DFT results

PBEsol predicts that ZrBeB in I41md has an Allen–Dynes logarithmic average frequency of 35.2 meV, a clean-limit London penetration depth of 51 nm, a superconducting coherence length in the clean limit of 285 nm, a superconducting gap anisotropy on the Fermi surface of 22 % and an electron–phonon coupling constant times mean square phonon energy of 992 meV².
PBEsol predicts that SbSeS in R3m has an Allen–Dynes logarithmic average frequency of 11.0 meV, a clean-limit London penetration depth of 68 nm, a superconducting coherence length in the clean limit of 44 nm, a superconducting gap anisotropy on the Fermi surface of 59 % and an electron–phonon coupling constant times mean square phonon energy of 204 meV².
PBEsol predicts that MoNbSc2C4 in R-3m has an Allen–Dynes logarithmic average frequency of 23.5 meV, a clean-limit London penetration depth of 86 nm, a superconducting coherence length in the clean limit of 25 nm, a superconducting gap anisotropy on the Fermi surface of 53 % and an electron–phonon coupling constant times mean square phonon energy of 1283 meV².
PBEsol gives Cd2Zr3 in I4/mmm an Allen–Dynes logarithmic average frequency of 13.0 meV, a clean-limit London penetration depth of 58 nm, a superconducting coherence length in the clean limit of 585 nm, an electron–phonon coupling constant times mean square phonon energy of 111 meV² and a thermodynamic critical magnetic field at 0 K of 8 mT.
PBEsol predicts that Th2Sc in I4/mmm has an Allen–Dynes logarithmic average frequency of 10.3 meV, a clean-limit London penetration depth of 61 nm, a superconducting coherence length in the clean limit of 237 nm, a superconducting gap anisotropy on the Fermi surface of 40 % and an electron–phonon coupling constant times mean square phonon energy of 88 meV².
PBEsol gives BaIr2P2 in I4/mmm an Allen–Dynes logarithmic average frequency of 15.1 meV, a clean-limit London penetration depth of 57 nm, a superconducting coherence length in the clean limit of 248 nm, a superconducting gap anisotropy on the Fermi surface of 46 % and an electron–phonon coupling constant times mean square phonon energy of 287 meV².
PBEsol predicts that Li2AuIn in F-43m has an Allen–Dynes logarithmic average frequency of 9.7 meV, a clean-limit London penetration depth of 32 nm, a superconducting coherence length in the clean limit of 3426 nm and an electron–phonon coupling constant times mean square phonon energy of 166 meV².
PBEsol gives TaC in P6_3/mmc an Allen–Dynes logarithmic average frequency of 29.4 meV and an electron–phonon coupling constant times mean square phonon energy of 649 meV².
PBEsol predicts that Zr4CN3 in R-3m has an Allen–Dynes logarithmic average frequency of 34.1 meV, a clean-limit London penetration depth of 35 nm, a superconducting coherence length in the clean limit of 160 nm, a superconducting gap anisotropy on the Fermi surface of 45 % and an electron–phonon coupling constant times mean square phonon energy of 1078 meV².